DFT results

Task: estimate the LAK on r²SCAN geometries result for an In atom (with a share of the trapped electrons; neighbours O at 2.12, 2.14, 2.20 and 2.63 Å; nearest metal In at 2.69 Å; 2.9 Å from the defect) at interstitial H (charge -1; as a hydroxyl; nearest metals In at 2.4 Å, In at 2.4 Å, In at 2.5 Å, In at 2.9 Å and Ga at 3.0 Å) in a-InGaZnO (In:Ga:Zn = 4:1:1) (remark: such values missed their lab check, which had only other elements; a learned potential made the glass; metals trap two of the electrons, and in HSE06 such forms are almost never as stable as charge +1; includes a lasting rearrangement of the glass).
Answer: indium-115 quadrupolar coupling C_Q -339 MHz and EFG tensor asymmetry 0.67

Q: What does r2SCAN give for an In atom (bonded to 6 O at 2.08 to 2.41 Å) in amorphous In-Ga-Zn oxide (In:Ga:Zn = 5:1:3) (defect-free, quenched sample 1) (remark: such values missed their lab check, which had only other elements; a learned potential made the glass)?
A: The indium-115 quadrupolar coupling C_Q is 270 MHz and the EFG tensor asymmetry is 0.47.

Task: estimate the r2SCAN result for an In atom (bonded to 6 O; 3.65 Å from the defect) at an O vacancy (charge 0; the missing O was bonded to 4 In; nearest metals In at 1.9 Å, In at 2.1 Å, In at 2.3 Å, In at 2.3 Å and In at 3.4 Å) in a-InGaZnO (In:Ga:Zn = 10:1:1) (remark: such values missed their lab check, which had only other elements; a learned potential made the glass).
Answer: indium-115 quadrupolar coupling C_Q 154 MHz and EFG tensor asymmetry 0.24

Task: estimate the r²SCAN with semicore states result for an In atom (bonded to 6 O at 2.07 to 2.41 Å) in amorphous In-Ga mixed oxide with a molar In-to-Ga ratio of 3:1 (quenched sample no. 4, free of defects) (remark: such values missed their lab check, which had only other elements; a learned potential made the glass).
Answer: indium-115 quadrupolar coupling C_Q -177 MHz

Task: estimate the HSE06 on r²SCAN geometries result for an In atom (bonded to 5 O; 3.84 Å from the defect) at interstitial H (charge -1; as a hydroxyl; nearest metals In at 2.6 Å, In at 2.6 Å, Ga at 2.7 Å, Zn at 2.8 Å and In at 3.1 Å) in amorphous In-Ga-Zn oxide (In:Ga:Zn = 3:1:2) (remark: such values missed their lab check, which had only other elements; a learned potential made the glass; it may ionize in a larger cell; metals trap two of the electrons, and in HSE06 such forms are almost never as stable as charge +1).
Answer: indium-115 quadrupolar coupling C_Q 122 MHz

Task: estimate the LAK on r²SCAN geometries result for an In atom (bonded to 6 O at 2.12 to 2.37 Å) in amorphous In-Ga mixed oxide with a molar In-to-Ga ratio of 1:1 (quenched sample no. 4, free of defects) (remark: such values missed their lab check, which had only other elements; a learned potential made the glass).
Answer: indium-115 quadrupolar coupling C_Q -173 MHz

Q: What does LAK on r²SCAN geometries give for an In atom (with a share of the trapped electrons; neighbours O at 2.08, 2.13 and 2.18 Å; nearest metal In at 2.98 Å; 1.76 Å from the defect) at an O vacancy (charge 0; the missing O was bonded to 3 In; nearest metals In at 1.8 Å, In at 1.9 Å, In at 2.3 Å, Zn at 3.1 Å and Zn at 3.2 Å) in amorphous In-Zn oxide (In:Zn = 1:5) (remark: such values missed their lab check, which had only other elements; a learned potential made the glass)?
A: The indium-115 quadrupolar coupling C_Q is -227 MHz and the EFG tensor asymmetry is 0.82.

Q: What does LAK on r²SCAN geometries give for an In atom (bonded to 5 O and 1 H; to 5 O without the defect; 2.15 Å from the defect) at an O vacancy holding one H (charge -1; as H on metal; the missing O was bonded to 1 In, 1 Ga and 1 Zn; nearest metals Zn at 1.8 Å, In at 2.4 Å, Ga at 2.8 Å, In at 2.9 Å and Zn at 3.0 Å) in low-density a-InGaZnO<sub>4</sub> model with ρ = 5.53 g·cm⁻³ (remark: such values missed their lab check, which had only other elements; a learned potential made the glass; metals trap two of the electrons, and in HSE06 such forms are almost never as stable as charge +1; includes a lasting rearrangement of the glass)?
A: The indium-115 quadrupolar coupling C_Q is 170 MHz.

Q: What does LAK on r²SCAN geometries give for an In atom (bonded to 6 O at 2.09 to 2.41 Å) in a-InGaZnO (In:Ga:Zn = 2:3:1) (quenched sample no. 2, free of defects) (remark: such values missed their lab check, which had only other elements; a learned potential made the glass)?
A: The indium-115 quadrupolar coupling C_Q is -247 MHz.

Task: estimate the LAK on r²SCAN geometries result for an In atom (with a share of the trapped electrons; neighbours O at 2.16, 2.17 and 2.20 Å; nearest metal In at 3.33 Å; 1.71 Å from the defect) at an O vacancy (charge 0; the missing O was bonded to 3 In; nearest metals In at 1.7 Å, In at 1.8 Å, In at 2.8 Å, In at 3.3 Å and In at 3.7 Å) in amorphous In-Zn mixed oxide with a molar In-to-Zn ratio of 2:1 (remark: such values missed their lab check, which had only other elements; a learned potential made the glass).
Answer: indium-115 quadrupolar coupling C_Q -168 MHz and EFG tensor asymmetry 0.54

Q: What does LAK on r²SCAN geometries give for an In atom (bonded to 5 O at 2.06 to 2.20 Å) in amorphous In-Ga-Zn oxide (In:Ga:Zn = 4:2:3) (defect-free, quenched sample 1) (remark: such values missed their lab check, which had only other elements; a learned potential made the glass)?
A: The indium-115 quadrupolar coupling C_Q is -201 MHz.

Task: estimate the LAK on r²SCAN geometries result for an In atom (bonded to 6 O; 2.67 Å from the defect) at interstitial H (charge +1; as a hydroxyl; nearest metals Ga at 2.3 Å, Ga at 2.5 Å, Ga at 2.6 Å, In at 2.7 Å and In at 3.5 Å) in a-InGaZnO (In:Ga:Zn = 2:2:1) (remark: such values missed their lab check, which had only other elements; a learned potential made the glass; includes a lasting rearrangement of the glass).
Answer: indium-115 quadrupolar coupling C_Q -180 MHz

Task: estimate the r2SCAN result for an In atom (bonded to 5 O; 2.76 Å from the defect) at interstitial H (charge -1; as a hydroxyl; nearest metals Ga at 2.4 Å, In at 2.7 Å, In at 2.7 Å, In at 2.8 Å and In at 2.8 Å) in a-InGaZnO (In:Ga:Zn = 2:1:1) (remark: such values missed their lab check, which had only other elements; a learned potential made the glass; metals trap two of the electrons, and in HSE06 such forms are almost never as stable as charge +1; the sign means little, as η is near 1).
Answer: indium-115 quadrupolar coupling C_Q 97 MHz and EFG tensor asymmetry 0.90

Q: What does LAK on r²SCAN geometries give for an In atom (bonded to 5 O at 2.06 to 2.27 Å) in amorphous In-Ga-Zn oxide (In:Ga:Zn = 3:1:1) (defect-free, quenched sample 3) (remark: such values missed their lab check, which had only other elements; a learned potential made the glass; the sign means little, as η is near 1)?
A: The indium-115 quadrupolar coupling C_Q is -239 MHz.

Q: What does r2SCAN give for an In atom (neighbours O at 2.12, 2.16, 2.16, 2.19, 2.29 and 2.39 Å; nearest metal Ga at 3.13 Å; 2.61 Å from the defect) at interstitial H (charge +1; as a hydroxyl; nearest metals In at 2.4 Å, In at 2.6 Å, In at 2.7 Å, In at 2.7 Å and Ga at 2.9 Å) in amorphous In-Ga mixed oxide with a molar In-to-Ga ratio of 2:1 (remark: such values missed their lab check, which had only other elements; a learned potential made the glass)?
A: The indium-115 quadrupolar coupling C_Q is 233 MHz and the EFG tensor asymmetry is 0.51.

Task: estimate the r²SCAN with semicore states result for an In atom (bonded to 5 O at 2.08 to 2.23 Å) in a-InGaZnO (In:Ga:Zn = 1:1:4) (quenched sample no. 1, free of defects) (remark: such values missed their lab check, which had only other elements; a learned potential made the glass).
Answer: indium-115 quadrupolar coupling C_Q 193 MHz

Task: estimate the LAK on r²SCAN geometries result for an In atom (bonded to 6 O at 2.11 to 2.28 Å) in amorphous In-Ga-Zn oxide (In:Ga:Zn = 1:3:2) (defect-free, quenched sample 5) (remark: such values missed their lab check, which had only other elements; a learned potential made the glass).
Answer: indium-115 quadrupolar coupling C_Q 115 MHz

Task: estimate the HSE06 on r²SCAN geometries result for an In atom (with a share of the trapped electrons; neighbours O at 2.09, 2.24, 2.30, 2.35 and 2.61 Å; nearest metal In at 2.83 Å; 2.66 Å from the defect) at interstitial H (charge -1; as a hydroxyl; nearest metals In at 2.4 Å, In at 2.7 Å, In at 2.7 Å, In at 2.7 Å and In at 2.8 Å) in amorphous In-Zn oxide (In:Zn = 5:1) (remark: such values missed their lab check, which had only other elements; a learned potential made the glass; it may ionize in a larger cell; metals trap two of the electrons, and in HSE06 such forms are almost never as stable as charge +1).
Answer: indium-115 quadrupolar coupling C_Q -337 MHz and EFG tensor asymmetry 0.61

Task: estimate the LAK on r²SCAN geometries result for an In atom (neighbours O at 2.11, 2.11, 2.13 and 2.17 Å; H at 1.88 Å; nearest metal Ga at 3.06 Å; 1.88 Å from the defect) at an O vacancy holding one H (charge +1; as H on metal; the missing O was bonded to 2 In and 1 Ga; nearest metals In at 2.0 Å, In at 2.1 Å, Ga at 3.0 Å, In at 3.3 Å and Zn at 3.3 Å) in a-InGaZnO (In:Ga:Zn = 1:2:1) (remark: such values missed their lab check, which had only other elements; a learned potential made the glass).
Answer: indium-115 quadrupolar coupling C_Q 164 MHz and EFG tensor asymmetry 0.63

Q: What does r2SCAN give for an In atom (bonded to 6 O; 3.39 Å from the defect) at interstitial H (charge -1; as H on metal; nearest metals Ga at 1.7 Å, In at 1.9 Å, Zn at 2.7 Å, In at 3.1 Å and Zn at 3.2 Å) in a-InGaZnO (In:Ga:Zn = 1:1:2) (remark: such values missed their lab check, which had only other elements; a learned potential made the glass; usually not the lowest form at this charge; the sign means little, as η is near 1)?
A: The indium-115 quadrupolar coupling C_Q is -253 MHz and the EFG tensor asymmetry is 0.98.

Task: estimate the HSE06 on r²SCAN geometries result for an In atom (bonded to 5 O; 3.64 Å from the defect) at interstitial H (charge -1; as a hydroxyl; nearest metals In at 2.3 Å, Zn at 2.4 Å, Zn at 2.6 Å, In at 2.7 Å and Zn at 2.7 Å) in amorphous In-Zn mixed oxide with a molar In-to-Zn ratio of 1:3 (remark: such values missed their lab check, which had only other elements; a learned potential made the glass; it may ionize in a larger cell; metals trap two of the electrons, and in HSE06 such forms are almost never as stable as charge +1).
Answer: indium-115 quadrupolar coupling C_Q 188 MHz

Q: What does LAK on r²SCAN geometries give for an In atom (bonded to 6 O at 2.13 to 2.23 Å) in a-InGaZnO (In:Ga:Zn = 5:1:6) (quenched sample no. 2, free of defects) (remark: such values missed their lab check, which had only other elements; a learned potential made the glass)?
A: The indium-115 quadrupolar coupling C_Q is -99 MHz.

Q: What does LAK on r²SCAN geometries give for an In atom (bonded to 6 O; 3.57 Å from the defect) at an O vacancy (charge +2; the missing O was bonded to 2 In and 1 Zn; nearest metals Zn at 2.1 Å, In at 2.2 Å, In at 2.3 Å, In at 3.3 Å and Zn at 3.5 Å) in a-InGaZnO (In:Ga:Zn = 2:1:3) (remark: such values missed their lab check, which had only other elements; a learned potential made the glass)?
A: The indium-115 quadrupolar coupling C_Q is 132 MHz.

Q: What does r2SCAN give for an In atom (bonded to 5 O; 3.83 Å from the defect) at interstitial H (charge -1; as H on metal; nearest metals In at 1.8 Å, In at 2.0 Å, In at 2.5 Å, In at 3.3 Å and In at 3.7 Å) in amorphous In<sub>2</sub>O<sub>3</sub> (remark: such values missed their lab check, which had only other elements; a learned potential made the glass; usually not the lowest form at this charge)?
A: The indium-115 quadrupolar coupling C_Q is 105 MHz and the EFG tensor asymmetry is 0.85.